1. unsupported (011) nanosheet comprising 8 cationic layers of orthorhombic Pca21-Hf$_{0.5}$Zr$_{0.5}$O$_{2}$, [001] polar axis, Hf and Zr on alternating atomic planes, coverage per 37 Å² of 2 OH⁻ (positive face) and 2 H⁺ (negative face): r2SCAN+rVV10 (remark: not checked against measurements; sensitive to the arrangement of H; the k-mesh can miss a band edge) electron affinity (from the bulk band edge, polarization's positive face) 1.54 eV, electron affinity (from the bulk band edge, polarization's negative face) 0.68 eV
2. unsupported (011) nanosheet comprising 8 cationic layers of orthorhombic Pca21-HfO$_{2}$, polar along c, F⁻ addition (positive face) paired with O-to-F exchange (negative face), 1 of each per cell, in-plane area 37 Å²: one-shot HSE06 on r2SCAN+rVV10 orbitals and geometries (remark: not checked against measurements; the k-mesh can miss a band edge) electron affinity (from the bulk band edge, polarization's positive face) 3.22 eV, electron affinity (from the bulk band edge, polarization's negative face) 1.14 eV
3. free-standing (011) slab of nonpolar orthorhombic (Pbcn) ZrO$_{2}$ with 5 cation layers, orientation given in the axes of a 5.0 × 5.6 × 5.2 Å cell, both faces clean: one-shot HSE06 on r2SCAN+rVV10 orbitals and geometries (remark: not checked against measurements; the Pbcn crystal isn't quite a minimum; it may have no barrier to the lower form; only metastable; the k-mesh can miss a band edge) electron affinity (from the bulk band edge, mean of both faces) 1.07 eV
4. self-supporting (001)-cut sheet of tetragonal anatase (I41/amd) TiO$_{2}$ made up of 3 layers of cations, bare surfaces: HSE06 on r2SCAN+rVV10 geometries (remark: not checked against measurements; the k-mesh can miss a band edge) electron affinity (from the bulk band edge, mean of both faces) 4.32 eV